First-principles data

Q: What does HSE06 ΔSCF give for an O atom (bonded to 3 Hf at 2.02 to 2.11 Å; 2.0 Å from the defect's centre; 3.4 Å into the amorphous HfO2 from the interface) at an O vacancy (charge +1; spin moment 1 μB; 2.7 Å into the amorphous HfO2 from the interface) in a stack of amorphous SiO2 capped with amorphous HfO2 (remark: atoms' shifts narrowly missed their lab check; one small model of the interface; the mean of any spin-split line; includes a wider rearrangement of the stack)?
A: The EB(O 1s, with defect) − EB(O 1s, same atom without defect) is 0.50 eV.

Task: estimate the PBEsol ΔSCF on r2SCAN+rVV10 geometries result for an O atom (bonded to 2 H, and to Hf of the surface; donating an H bond to O) of intact adsorbed H2O on surface-hydroxylated m-HfO2(-111) (2.3 OH_t and 2.3 OH_br per nm²) (coverage 0.76 per nm²) (remark: not checked against measurements).
Answer: XPS chemical shift of O 1s vs. O bonded to 2 H in H2O(g) -1.55 eV

Task: estimate the PBEsol ΔSCF on r2SCAN geometries result for Ag on Zr's site in monoclinic ZrO2 in P21/c (charge -1, atom: O with 3 Zr at 2.05 to 2.18 Å, 3.0 Å from the defect) (remark: such values missed their lab check).
Answer: O 1s core-level shift relative to the same site in the perfect crystal -0.88 eV and O 1s core-level shift with respect to the site-averaged pristine bulk value -0.65 eV

Q: What does LAK ΔSCF on r2SCAN geometries give for an O atom (neighbours Ga at 1.89 Å (which has 4 O), Zn at 2.08 Å (4 O), In at 2.14 Å (6 O), In at 2.40 Å (6 O)) in amorphous In-Ga-Zn-O (In:Ga:Zn = 4:1:1) (defect-free, quenched sample 3) (remark: not checked against measurements; a learned potential made the glass)?
A: The O 1s binding energy relative to the average for oxygen in the defect-free film is 0.89 eV.

Task: estimate the r2SCAN ΔSCF on r2SCAN+rVV10 geometries result for an O atom (in MoO2; bonded to Mo; one of 2 alike) of the adsorbed product of the step MoO2Cl* → MoO2* + Cl* (earlier: MoO2Cl2 dissociates at its bond to Cl) on bare Pt(111) (coverage 0.94 per nm²) (remark: not checked against measurements; the program warned about the relaxation's electronic state; the product may have lower forms).
Answer: BE(O 1s) + Φ(adsorbate-free surface) − BE(O 1s, O bonded to Mo in MoO2Cl2 gas) -3.55 eV, initial-state O 1s chemical shift referenced to Mo-bonded O in the free MoO2Cl2 molecule, after adding the surface's pre-adsorption work function -0.79 eV and final-state effect on the O 1s core-electron binding energy shift from O bonded to Mo in gaseous MoO2Cl2, with energy scales aligned by adding the adsorbate-free surface's work function -2.76 eV

Q: What does LAK ΔSCF on r2SCAN geometries give for an O atom (neighbours In at 2.12 Å (which has 5 O), In at 2.15 Å (5 O), In at 2.27 Å (6 O), In at 2.40 Å (5 O); 2.55 Å from the defect) at interstitial H (charge -1; as H on metal; nearest metals In at 1.9 Å, In at 2.0 Å, In at 2.8 Å, In at 3.1 Å and In at 3.4 Å) in amorphous In-Ga-Zn-O (In:Ga:Zn = 2:2:1) (remark: not checked against measurements; a learned potential made the glass; usually not the lowest form at this charge; without the cell's charged background, about 0.2 eV higher per unit of positive charge)?
A: The O 1s binding energy relative to the average for oxygen in the defect-free film is -0.91 eV.

Task: estimate the r2SCAN ΔSCF on HSE06 geometries result for the mean line of the regular O atoms inside the amorphous HfO2 in a stack of amorphous InGa3Zn2O8 capped with amorphous HfO2 (remark: one small model of the interface; includes this model's interface dipole).
Answer: O 1s CLS vs. mean BE inside a-InGa3Zn2O8 -0.83 eV

Task: estimate the HSE06 ΔSCF on r2SCAN geometries result for an O atom (neighbours Ga at 1.84 Å (which has 4 O), Zn at 1.99 Å (4 O), In at 2.16 Å (5 O); 2.35 Å from the defect) at an O vacancy holding one H (charge +1; as H on metal; the missing O was bonded to 1 In, 1 Ga and 2 Zn; nearest metals Zn at 2.1 Å, Ga at 2.1 Å, In at 2.1 Å, Zn at 2.3 Å and Zn at 3.3 Å) in amorphous InGaZnO4 (remark: not checked against measurements; a learned potential made the glass; without the cell's charged background, about 0.2 eV higher per unit of positive charge).
Answer: O 1s binding energy relative to the average for oxygen in the defect-free film 0.09 eV

Q: What does PBEsol ΔSCF on r2SCAN+rVV10 geometries give for an O atom (in a molecule with no bond to the surface; bonded to Ru; one of 4 alike) of intact adsorbed RuO4 on amorphous Al2O3 surface at a coverage of 7.2 OH per nm² (coverage 0.90 per nm²) (remark: not checked against measurements; one small patch, and a learned potential made the glass; the surface is metastable, as it has a lower form; less sure, as electrons probably drifted into a level that the hole pulls down; a charge-transfer final state, so the main line may lie higher)?
A: The O 1s binding energy shift relative to O bonded to Ru in gas-phase RuO4 is -2.66 eV.

Task: estimate the HSE06 ΔSCF on r2SCAN+rVV10 geometries result for an O atom (in CH3O3S; bonded to S; one of 2 alike) of the adsorbed product of the step OH* + MeSO3H → O3SMe* + H2O on amorphous SiO2 surface at a coverage of 4.1 OH per nm² (coverage 0.69 per nm²) (remark: not checked against measurements; one small patch, and a learned potential made the glass; the surface is metastable, as it has a lower form; the product may have lower forms).
Answer: O 1s core-electron binding energy (CEBE) shift referenced to O attached to S in an isolated CH3SO3H molecule -0.18 eV

Task: estimate the HSE06 ΔSCF on r2SCAN geometries result for an O atom (neighbours Zn at 1.99 Å (which has 4 O), In at 2.14 Å (6 O), In at 2.23 Å (6 O), In at 2.35 Å (6 O)) in amorphous In-Ga-Zn oxide (In:Ga:Zn = 3:1:1) (defect-free, quenched sample 2) (remark: not checked against measurements; a learned potential made the glass).
Answer: O 1s binding energy relative to the average for oxygen in the defect-free film -0.48 eV

Q: What does r2SCAN ΔSCF on r2SCAN+rVV10 geometries give for an O atom (in CH4O2S, which has no bond to the surface; bonded to H and S; donating an H bond to O) of reacted MeSO3H (split into CH4O2S (with no bond to the surface) and O (on Si)) on Si(100)-(2×1) with every dimer capped by one OH and one H, the OH groups aligned on one side of the row (coverage 0.85 per nm²) (remark: not checked against measurements; other products may be lower)?
A: The core-level O 1s binding-energy shift (relative to O bonded to H and S in gaseous MeSO3H) is -3.15 eV, the initial-state part of the O 1s shift (relative to O bonded to H and S in gaseous MeSO3H) is -1.27 eV and the final-state (screening) part of the O 1s shift (relative to O bonded to H and S in gaseous MeSO3H) is -1.88 eV.

Q: What does HSE06 ΔSCF give for an O atom (bonded to 3 Hf at 1.97 to 2.27 Å; 3.6 Å into the amorphous HfO2 from the SiO2/HfO2 interface nearest the channel's lower face) in a stack of HfO2/SiO2 gate stack on Si(001) (remark: atoms' shifts narrowly missed their lab check; one small model of the interface; includes this model's interface dipole)?
A: The O 1s core-level shift (CLS) from the average BE inside the amorphous SiO2 covering the channel's upper face is -1.31 eV.

Task: estimate the LAK ΔSCF on r2SCAN geometries result for an O atom (neighbours Zn at 1.90 Å (which has 4 O), Zn at 1.99 Å (5 O), In at 2.18 Å (5 O), Ga at 2.19 Å (5 O)) in amorphous In-Ga-Zn-O (In:Ga:Zn = 2:1:3) (defect-free, quenched sample 2) (remark: not checked against measurements; a learned potential made the glass).
Answer: O 1s binding energy relative to the average for oxygen in the defect-free film -0.59 eV

Q: What does PBEsol ΔSCF on HSE06 geometries give for an O atom (bonded to 1 Si at 1.71 Å and 2 Al at 1.84 to 2.07 Å; 4.3 Å from the defect's centre; 0.9 Å into the amorphous Al2O3 from the interface) at an O vacancy (charge +2; 0.5 Å into the amorphous SiO2 from the interface) in a stack of amorphous Al2O3 on amorphous SiO2 (remark: atoms' shifts narrowly missed their lab check; one small model of the interface)?
A: The EB(O 1s, with defect) − EB(O 1s, same atom without defect) is 2.17 eV, the O 1s initial-state shift referenced to the same atom without the defect is 2.13 eV and the final-state contribution to the O 1s core-level shift relative to the same atom without the defect is 0.04 eV.

Task: estimate the r2SCAN ΔSCF on HSE06 geometries result for an O atom (bonded to 2 Zr at 2.06 to 2.23 Å and 2 Hf at 2.26 to 2.35 Å; 2.2 Å from the defect's centre; 2.4 Å into the orthorhombic Hf0.5Zr0.5O2 from the interface) at an O vacancy (charge +1; spin moment 1 μB; 3.0 Å into the orthorhombic Hf0.5Zr0.5O2 from the interface) in a stack of orthorhombic Hf0.5Zr0.5O2(100) on amorphous SiO2 (remark: atoms' shifts narrowly missed their lab check; one small model of the interface; the alloy is an ordered stand-in; the mean of any spin-split line).
Answer: EB(O 1s, with defect) − EB(O 1s, same atom without defect) 0.17 eV

Task: estimate the r2SCAN ΔSCF on r2SCAN+rVV10 geometries result for an O atom (in C4H10AlO; bonded to C and Al, and to Rh of the surface) of reacted AlMe2(OiPr) (split into C4H10AlO (on Rh) and CH3 (on Rh)) on bare Rh(111) surface (coverage 1.01 per nm²) (remark: not checked against measurements; other products may be lower).
Answer: core-level O 1s binding-energy shift (relative to O bonded to C and Al in gaseous AlMe2(OiPr), after adding the adsorbate-free surface's work function) -0.73 eV, initial-state part of the O 1s shift (relative to O bonded to C and Al in gaseous AlMe2(OiPr), after adding the adsorbate-free surface's work function) 2.01 eV and final-state (screening) part of the O 1s shift (relative to O bonded to C and Al in gaseous AlMe2(OiPr), after adding the adsorbate-free surface's work function) -2.74 eV

Q: What does HSE06 ΔSCF on HSE06+D3(BJ) geometries give for an O atom (bonded to 4 Hf at 2.06 to 2.30 Å; 5.9 Å into the amorphous HfO2 from the interface) in a stack of amorphous HfO2 on monolayer MoS2 (remark: atoms' shifts narrowly missed their lab check; one small model of the interface)?
A: The O 1s CLS vs. mean BE inside a-HfO2 is 0.31 eV.

Q: What does LAK ΔSCF on r2SCAN geometries give for an O atom (neighbours Ga at 1.81 Å (which has 4 O), Ga at 1.90 Å (6 O), In at 2.02 Å (5 O); 2.5 Å from the defect) at an O vacancy holding one H (charge +1; as H on metal; the missing O was bonded to 2 In and 2 Ga; nearest metals Ga at 1.8 Å, Ga at 2.2 Å, In at 2.3 Å, In at 2.7 Å and Ga at 3.5 Å) in amorphous indium-gallium oxide (1:2 In:Ga) (remark: not checked against measurements; a learned potential made the glass; includes a lasting rearrangement of the glass; without the cell's charged background, about 0.2 eV higher per unit of positive charge)?
A: The O 1s binding energy relative to the average for oxygen in the defect-free film is -0.10 eV.

Task: estimate the PBEsol ΔSCF on HSE06 geometries result for an O atom (bonded to 4 Al at 1.81 to 1.99 Å; 3.9 Å from the defect's centre; 3.2 Å into the amorphous Al2O3 from the interface) at an O vacancy (charge +2; 5.8 Å into the amorphous Al2O3 from the interface) in a stack of cation-terminated In0.5Ga0.5As(001) capped with Al2O3 (remark: atoms' shifts narrowly missed their lab check; one small model of the interface; the alloy is an ordered stand-in; atoms move off their sites).
Answer: O 1s XPS peak shift toward higher binding energy from the average position inside the amorphous Al2O3 before the defect is introduced 0.72 eV, O 1s initial-state shift with respect to the average binding energy in the interior of the amorphous Al2O3 without the defect 0.98 eV and final-state contribution to the O 1s core-level shift relative to the mean line inside defect-free amorphous Al2O3 -0.26 eV

Task: estimate the HSE06 ΔSCF result for an O atom (bonded to 3 Al at 1.82 to 1.91 Å; 5.2 Å from the defect's centre; 1.4 Å into the amorphous Al2O3 from the interface at the N face (000-1) of Al0.25Ga0.75N) at an O vacancy (charge +2; 2.9 Å into the amorphous Al2O3 from the interface at the N face (000-1) of Al0.25Ga0.75N) in a stack of Al2O3 on Al0.25Ga0.75N(0001) (remark: atoms' shifts narrowly missed their lab check; one small model of the interface; the glass has partly ordered; includes a wider rearrangement of the stack; atoms move off their sites).
Answer: O 1s XPS peak shift toward higher binding energy from the average position inside the amorphous Al2O3 before the defect is introduced 1.58 eV

Q: What does PBEsol ΔSCF on HSE06 geometries give for an O atom (bonded to 2 Si at 1.61 to 1.68 Å with an angle of 131°; 3.1 Å from the defect's centre; 1.5 Å into the amorphous SiO2 from the interface) at a Si dangling bond (backed by three Si, a centre of the Pb family) (charge -1; 0.7 Å into the Si from the interface) in a stack of SiO2-on-Si(001) system compressed by 1.5% along both in-plane axes (remark: atoms' shifts narrowly missed their lab check; one small model of the interface)?
A: The O 1s XPS peak shift toward higher binding energy from the average position inside the amorphous SiO2 before the defect is introduced is -1.44 eV, the O 1s initial-state shift with respect to the average binding energy in the interior of the amorphous SiO2 without the defect is -0.51 eV and the final-state contribution to the O 1s core-level shift relative to the mean line inside defect-free amorphous SiO2 is -0.93 eV.

Q: What does HSE06 ΔSCF give for an O atom (bonded to 2 Si at 1.59 to 1.63 Å with an angle of 132°; 4.3 Å from the defect's centre; 0.9 Å into the amorphous SiO2 from the interface) at an O vacancy (charge -1; spin moment 1 μB; 2.7 Å into the amorphous SiO2 from the interface) in a stack of SiO2 on Si3N4 (remark: atoms' shifts narrowly missed their lab check; one small model of the interface; the mean of any spin-split line)?
A: The O 1s XPS peak shift toward higher binding energy from the average position inside the amorphous SiO2 before the defect is introduced is -1.16 eV.

Q: What does HSE06 ΔSCF on r2SCAN geometries give for an O atom (neighbours Zn at 1.98 Å (which has 4 O), Zn at 2.03 Å (4 O), In at 2.18 Å (6 O), In at 2.23 Å (6 O)) in amorphous In-Ga-Zn-O (In:Ga:Zn = 2:1:2) (defect-free, quenched sample 2) (remark: not checked against measurements; a learned potential made the glass)?
A: The O 1s binding energy relative to the average for oxygen in the defect-free film is -0.01 eV.

Q: What does HSE06 ΔSCF on r2SCAN geometries give for an O atom (neighbours Ga at 1.82 Å (which has 4 O), Ga at 1.86 Å (4 O), Ga at 2.26 Å (6 O); 3.68 Å from the defect) at an O vacancy holding one H (charge +1; as H on metal; the missing O was bonded to 1 In and 2 Zn; nearest metals Zn at 1.8 Å, In at 2.0 Å, Zn at 2.8 Å, Zn at 2.9 Å and Zn at 3.0 Å) in amorphous In-Ga-Zn-O (In:Ga:Zn = 1:1:2) (remark: not checked against measurements; a learned potential made the glass; without the cell's charged background, about 0.2 eV higher per unit of positive charge)?
A: The O 1s binding energy relative to the average for oxygen in the defect-free film is 0.26 eV.

Q: What does RPBE ΔSCF on r2SCAN+rVV10 geometries give for an O atom (bonded to Ru) of intact adsorbed RuO4 on bare Mo(110) surface (coverage 0.89 per nm²) (remark: not checked against measurements; partly dissociated, with a bond stretched by over 18%; at best metastable, as a reacted form is lower; a charge-transfer final state, so the main line may lie higher)?
A: The BE(O 1s) + Φ(adsorbate-free surface) − BE(O 1s, O bonded to Ru in RuO4 gas) is -4.68 eV.

Task: estimate the RPBE ΔSCF on r2SCAN+rVV10 geometries result for an O atom (in Cl3MoO; bonded to Mo, and to Ru of the surface) of the adsorbed product of the step MoOCl4 → MoOCl3* + Cl* on bare Ru(0001) surface (coverage 0.99 per nm²) (remark: not checked against measurements; the product may have lower forms).
Answer: BE(O 1s) + Φ(adsorbate-free surface) − BE(O 1s, O bonded to Mo in MoOCl4 gas) -4.09 eV

Q: What does HSE06 ΔSCF on r2SCAN geometries give for a defect pair of interstitial H and Al incorporated on the Mg sublattice in magnesia in No. 225 (charge 0, atom: O with 1 Al at 1.79 Å and 4 Mg at 2.00 to 2.26 Å, 1.8 Å from the defect) (remark: such values missed their lab check)?
A: The ΔEB(O 1s) relative to the perfect crystal is -0.60 eV.

Q: What does r2SCAN ΔSCF on HSE06 geometries give for an O atom (bonded to 2 Si at 1.63 to 1.64 Å with an angle of 125°; 2.8 Å from the defect's centre; 0.6 Å into the amorphous SiO2 from the interface) at a C dangling bond (backed by three Si) with added F (charge 0; 0.2 Å into the 4H-SiC from the interface) in a stack of SiO2 on (11-20)-oriented SiC (4H polytype) (remark: atoms' shifts narrowly missed their lab check; one small model of the interface)?
A: The O 1s XPS peak shift toward higher binding energy from the average position inside the amorphous SiO2 before the defect is introduced is -0.98 eV.

Task: estimate the LAK ΔSCF on r2SCAN geometries result for an O atom (neighbours Ga at 1.82 Å (which has 4 O), Ga at 1.83 Å (4 O), Ga at 2.19 Å (5 O); 2.4 Å from the defect) at interstitial H (charge -1; as H on metal; nearest metals Ga at 1.6 Å, Ga at 2.2 Å, Ga at 3.0 Å, Zn at 3.1 Å and Zn at 3.3 Å) in amorphous gallium-zinc oxide (1:1 Ga:Zn) (remark: not checked against measurements; a learned potential made the glass; usually not the lowest form at this charge; without the cell's charged background, about 0.2 eV higher per unit of positive charge).
Answer: O 1s binding energy relative to the average for oxygen in the defect-free film -0.21 eV

Q: What does HSE06 ΔSCF on r2SCAN+rVV10 geometries give for an O atom (bonded to Ru, and to Si of the surface) of intact adsorbed RuO4 on amorphous Si3N4 slab terminated by NH2 (4.3 nm⁻²) and NH (4.3 nm⁻²) (coverage 0.86 per nm²) (remark: not checked against measurements; one small patch, and a learned potential made the glass; the surface is metastable, as it has a lower form; a bond of the surface opens; less sure, as electrons probably drifted into a level that the hole pulls down)?
A: The O 1s binding energy shift relative to O bonded to Ru in gas-phase RuO4 is -4.65 eV.

Q: What does LAK ΔSCF on r2SCAN geometries give for an O atom (neighbours Ga at 1.90 Å (which has 4 O), Ga at 1.93 Å (5 O), Zn at 2.05 Å (6 O), Zn at 2.12 Å (4 O)) in amorphous gallium-zinc oxide (2:1 Ga:Zn) (defect-free, quenched sample 1) (remark: not checked against measurements; a learned potential made the glass)?
A: The O 1s binding energy relative to the average for oxygen in the defect-free film is -0.25 eV.